DFT (PBEsol) predicts that TaHfC2 (R-3m) has a phonon-limited resistivity along the most conductive direction at room temperature of 13.42 uOhm cm, a maximum-to-minimum directional resistivity ratio of 1.12 and a resistivity of a square wire of width 8 nm at room temperature of 27.7 uOhm cm.

r²SCAN+rVV10 gives PNO5 (Pnma) a calculated E_gap of 1.7 eV.

DFT (r2SCAN) predicts that Bi2AuRh (P-3m1) has an electrical resistivity at 300 K of 21 uOhm cm.

r²SCAN, harmonic predicts that BiSr3KO6 (R-3c) (element: Sr) has an RMS displacement of Sr along one axis at 298 K (r2SCAN) of 0.09 angstrom.